Computed values

Q: What does DFT-r2SCAN give for Tb2Pd2Pb (P4/mbm)?
A: The square root of the per-axis mean-square displacement (MSD) of Tb at 298 K is 0.097 Å, the square root of the per-axis mean-square displacement (MSD) of Pd at 298 K is 0.104 Å and the square root of the per-axis mean-square displacement (MSD) of Pb at 298 K is 0.102 Å.

Q: What does DFT-r2SCAN give for Heusler Cu2ZrAl (Fm-3m)?
A: The square root of the per-axis mean-square displacement (MSD) of Cu at 298 K is 0.103 Å, the square root of the per-axis mean-square displacement (MSD) of Zr at 298 K is 0.078 Å and the square root of the per-axis mean-square displacement (MSD) of Al at 298 K is 0.078 Å.

Q: What does r2SCAN+U give for ZnFeP₂O₇ (P1̄)?
A: The square root of the per-axis mean-square displacement (MSD) of Zn at 298 K is 0.088 Å, the square root of the per-axis mean-square displacement (MSD) of Fe at 298 K is 0.087 Å, the square root of the per-axis mean-square displacement (MSD) of P at 298 K is 0.069 Å and the square root of the per-axis mean-square displacement (MSD) of O at 298 K is 0.096 Å.

Q: What does DFT-r2SCAN give for lithium orthothioborate (Pnma)?
A: The square root of the per-axis mean-square displacement (MSD) of Li at 298 K is 0.163 Å, the square root of the per-axis mean-square displacement (MSD) of B at 298 K is 0.118 Å and the square root of the per-axis mean-square displacement (MSD) of S at 298 K is 0.130 Å.

Task: estimate the DFT-r2SCAN result for MgGeB2O6 (C2/c).
Answer: square root of the per-axis mean-square displacement (MSD) of Mg at 298 K 0.063 Å, square root of the per-axis mean-square displacement (MSD) of Ge at 298 K 0.056 Å, square root of the per-axis mean-square displacement (MSD) of B at 298 K 0.061 Å and square root of the per-axis mean-square displacement (MSD) of O at 298 K 0.063 Å

Task: estimate the DFT-r2SCAN result for PdSeO3 (Pnma).
Answer: square root of the per-axis mean-square displacement (MSD) of Pd at 298 K 0.082 Å, square root of the per-axis mean-square displacement (MSD) of Se at 298 K 0.085 Å and square root of the per-axis mean-square displacement (MSD) of O at 298 K 0.108 Å

Task: estimate the DFT-r2SCAN result for Ag₂InGaS₄ (I4̄).
Answer: square root of the per-axis mean-square displacement (MSD) of Ag at 298 K 0.177 Å, square root of the per-axis mean-square displacement (MSD) of In at 298 K 0.117 Å, square root of the per-axis mean-square displacement (MSD) of Ga at 298 K 0.109 Å and square root of the per-axis mean-square displacement (MSD) of S at 298 K 0.121 Å

Task: estimate the r2SCAN+rVV10 result for TlTmS2 (R-3m).
Answer: square root of the per-axis mean-square displacement (MSD) of Tl at 298 K 0.148 Å, square root of the per-axis mean-square displacement (MSD) of Tm at 298 K 0.086 Å and square root of the per-axis mean-square displacement (MSD) of S at 298 K 0.092 Å

Task: estimate the DFT-r2SCAN result for Zr₄N (Cmce).
Answer: square root of the per-axis mean-square displacement (MSD) of Zr at 298 K 0.069 Å and square root of the per-axis mean-square displacement (MSD) of N at 298 K 0.070 Å

Q: What does r2SCAN+rVV10 give for PtSe₂O₅ (C2/c)?
A: The square root of the per-axis mean-square displacement (MSD) of Pt at 298 K is 0.098 Å, the square root of the per-axis mean-square displacement (MSD) of Se at 298 K is 0.101 Å and the square root of the per-axis mean-square displacement (MSD) of O at 298 K is 0.119 Å.

Q: What does DFT-r2SCAN give for Ga3AlP4 (P-43m)?
A: The square root of the per-axis mean-square displacement (MSD) of Ga at 298 K is 0.082 Å, the square root of the per-axis mean-square displacement (MSD) of Al at 298 K is 0.082 Å and the square root of the per-axis mean-square displacement (MSD) of P at 298 K is 0.077 Å.

Task: estimate the r2SCAN+rVV10 result for sulphotsumoite (Bi₃Te₂S).
Answer: square root of the per-axis mean-square displacement (MSD) of Bi at 298 K 0.126 Å, square root of the per-axis mean-square displacement (MSD) of Te at 298 K 0.105 Å and square root of the per-axis mean-square displacement (MSD) of S at 298 K 0.115 Å